{"formula": "WSTe", "case": "2D sheet, strained +1% along both in-plane axes", "xc": "GGA-PBE", "remark": "doubtful", "electron affinity [eV]": 3.22}
{"formula": "MoO3", "case": "2D sheet", "xc": "HSE06@PBE", "electron affinity [eV]": 6.34}
{"formula": "SnGeBi4Te8", "case": "sheet", "xc": "optB86b-vdW", "remark": "doubtful", "electron affinity [eV]": 4.98}
{"formula": "Hg3AsSe4I", "case": "2D sheet, strained +1% along both in-plane axes", "xc": "GGA-PBEsol", "remark": "doubtful", "electron affinity [eV]": 3.94}
{"formula": "InS", "case": "2D sheet", "xc": "r²SCAN", "electron affinity [eV]": 4.56}
{"formula": "Ti2Se3S", "case": "2D sheet, strained +1.5% along both in-plane axes", "xc": "PBE+rVV10L", "electron affinity [eV]": 5.71}
{"formula": "AuAlSe2", "case": "sheet, +3% biaxial strain in its plane", "xc": "LDA", "remark": "doubtful", "electron affinity [eV]": 4.57}
{"formula": "TlI", "case": "sheet, +4.5% biaxial strain in its plane", "xc": "r²SCAN", "electron affinity [eV]": 2.45}
{"formula": "SnSSe", "case": "2D sheet", "xc": "PBE+rVV10L", "remark": "doubtful", "electron affinity [eV]": 5.43}
{"formula": "BiInSb2Te6", "case": "2D sheet", "xc": "LDA", "remark": "doubtful", "electron affinity [eV]": 4.85}
{"formula": "GeSiCS", "case": "2D sheet", "xc": "r²SCAN", "remark": "doubtful", "electron affinity [eV]": 3.08}
{"formula": "Sb2STe2", "case": "sheet, -2.4% biaxial strain in its plane", "xc": "PBE0@PBE", "electron affinity [eV]": 3.57}